DFT results

HF/GaAs(110) (8.9 molecules nm⁻² adsorbed on the clean surface), removal of one surface atom as GaF(g), cell area 1.35 nm² / HSE06//r2SCAN+rVV10 (remark: not checked against measurements; an upper bound) / removal energy (at the easiest site found, with any ligands taken from the surface) 2.81 eV
amorphous HfO$_{2}$ with 6.7 OH groups/nm², C atom (bonded to 3 H and N; one of 2 alike) of intact adsorbed SiMe3(NMe2), adsorbate coverage of 0.84 per nm² / HSE06 ΔSCF on r2SCAN+rVV10 geometries (remark: not checked against measurements; one small patch, and a learned potential made the glass) / core-level C 1s binding-energy shift (relative to C bonded to 3 H and N in gaseous SiMe3(NMe2)) -1.07 eV
tetragonal Nb$_{5}$GaSn$_{2}$ in I4/mcm, No. 140, crystal structure from r2SCAN / PBEsol + Boltzmann transport with a constant mean free path (remark: the same calculation in r2SCAN missed its lab check) / apparent carrier density from the size of the mean Hall coefficient at 295 K 3.19 ×10²² cm⁻³ / Hall mobility at 295 K per nm of mean free path 0.900 cm²/(V s)
N-for-O substitution near the interface of a-SiO$_{2}$ capping a-InGaZnO$_{4}$ (model 2), depth in a-InGaZnO$_{4}$ = 3.5 Å, relative to interface 1 / TASK (remark: one site in one model; a metastable level in HSE06; the same calculation in HSE06 missed its lab check) / transition level above valence band of amorphous InGaZnO4 (+1/0) 0.21 eV / transition level above valence band of amorphous InGaZnO4 (0/-1) 0.08 eV
initially bare MgO(100), after replacing 5.7 O per nm² by 2 Br each, reaction O(surface) + Br2(g) → 2 Br(surface) + 1/2 O2(g), cell area 1.41 nm² / r2SCAN+rVV10 (remark: not checked against measurements; a rebuilt layer, which a real surface needn't reach) / mean reaction energy (from zero up to this coverage) 0.58 eV
first transition state in the aqueous cleavage of the Si-O bond of SiF2-O in the ring SiF2O(SiH2O)3 (a cluster model of SiO2) by water (helped by H3PO4), 3 further explicit waters, etchant at 1 mol/L, associative path; at this point: Si-O forms / B3LYP-D4/C-PCM / Si-O distance (bond to the leaving group) 1.619 Å / magnitude of the imaginary frequency 104 cm-1 / Si-O distance (forming bond) 2.209 Å / angle between the forming bond and the bond to the leaving group 82 degrees
4H-silicon carbide in P6$_{3}$mc, No. 186, C antisite on the Si site paired with a Ge atom occupying a Si lattice site, 4H host, defect with charge 0 and Cs point-group symmetry / DFT-r2SCAN / mean distance from C to 4 C neighbours (for the defect's C) 1.675 Å / net spin moment 0 μB
polar orthorhombic (Pca21) HfO2 with Gd on 6.25% of the cation sites and compensating vacancies on 1.56% of the O sites, (111) film at -2% biaxial strain, one quasi-random Hf30Gd2O63 cell / DFT (LDA) (remark: not checked against measurements) / mean static permittivity (at fixed strain) 20.6 / static permittivity normal to the film (at fixed strain) 21.5 / mean optical permittivity 5.12 / static permittivity along the long axis a (at fixed strain) 18.2 / static permittivity along b (at fixed strain) 22.0 / static permittivity along the polar axis c (at fixed strain) 21.7